* (110)-oriented SnPtGe surface (No. 216), thickness t = 6.6 Å: HSE06 (remark: doubtful) density of states within about 0.2 eV of the Fermi energy 0.367 states/eV per atom
* Ti2MoWAg6Al6 (No. 69): PBEsol average volume per atom 15.9 Å^3/atom
* Ti2SeS5 (No. 6): rev-vdW-DF2 average volume per atom 19.0 Å^3/atom
* Si8Ge5Sn3 (Cm), P substituting for Si (site 7 of 8), 1 in 16: HSE06 density of states within about 0.4 eV of the Fermi energy 0.168 states/eV per atom
* TaSn2 (No. 151): PBEsol density of states within about 0.4 eV of the Fermi energy 0.426 states/eV per atom
* V2Ta3Nb2C7 (No. 160): PET-OMAD-S (machine-learned potential) elastic modulus C44 198.2 GPa, ν_VRH 0.265
* LaBiO2Te (I4mm), (100) surface, 8.1 Å film: MACE-MPA-0 (machine-learned potential) surface energy 0.70 J/m²
* (100)-oriented CdHg4S2Se3 surface (No. 44), thickness t = 4.3 Å: HSE06 IP 6.00 eV